{"formula": "amorphous InGaZnO4", "case": "Zn atom (bonded to 4 O; 3.15 Å from the defect) at an O vacancy (charge +2; the missing O was bonded to 2 In and 2 Zn; nearest metals Zn at 2.0 Å, In at 2.2 Å, In at 2.5 Å, Zn at 2.6 Å and Ga at 3.1 Å)", "xc": "r²SCAN", "remark": "such values missed their lab check; a learned potential made the glass; includes a lasting rearrangement of the glass", "⁶⁷Zn quadrupolar coupling constant C_Q [MHz]": 19.8, "EFG asymmetry parameter η": 0.24}
{"formula": "amorphous InZnO_x (In/Zn = 1/3)", "case": "Zn atom (bonded to 4 O at 1.95 to 2.08 Å), defect-free, melt-quenched sample 2", "xc": "r²SCAN", "remark": "such values missed their lab check; a learned potential made the glass", "⁶⁷Zn quadrupolar coupling constant C_Q [MHz]": 15.5, "EFG asymmetry parameter η": 0.80}